Simulation summary

With r²SCAN on r²SCAN+rVV10 geometries, we obtain for a surface Ta atom (bonded to H and 10 Ta, and to C and Si of the adsorbate; 0.2 Å above the adsorbate-free surface's top heavy atom; one of 2 alike) beside reacted SiMe3Cl (split into C3H9Si (on Ta) and Cl (on Ta)) on bare Ta(110) (coverage 0.81 per nm²) (remark: other products may be lower) a ground-state Bader charge of Ta of 0.18 e and a final-state Bader charge of Ta, including the core-hole charge of -0.55 e.

Calculations on Ta incorporated on the Si sublattice in RhSi in Pnma with r²SCAN yield a net Bader charge of tantalum of 1.58 e, a magnetic moment on the Ta atom of 0 Bohr magnetons, a V_rel of 8.8 Å³, a d_min(Ta-Rh) of 2.46 Å and a d_min(Ta-Si) of 2.77 Å.

With r²SCAN on r²SCAN+rVV10 geometries, we obtain for a surface Ta atom (bonded to 5 O, and to Br of the adsorbate; 1.9 Å below the adsorbate-free surface's top heavy atom) beside reacted HBr (split into Br (on Ta) and H (on O)) on Ta2O5 (amorphous, 4.7 surface OH per nm²) (adsorbed at a surface density of 0.79 × 10¹⁴ per cm²) (remark: one small patch, and a learned potential made the glass; the surface is metastable, as it has a lower form; other products may be lower) a ground-state Bader charge of Ta of 2.88 e and a final-state Bader charge of Ta, including the core-hole charge of 2.73 e.

Calculations on Ta incorporated on the Al sublattice in PtAl2 in Fm-3m with r²SCAN yield a net Bader charge of tantalum of 1.49 e, a magnetic moment on the Ta atom of 0 Bohr magnetons, a V_rel of 5.3 Å³, a d_min(Ta-Pt) of 2.57 Å and a d_min(Ta-Al) of 3.00 Å.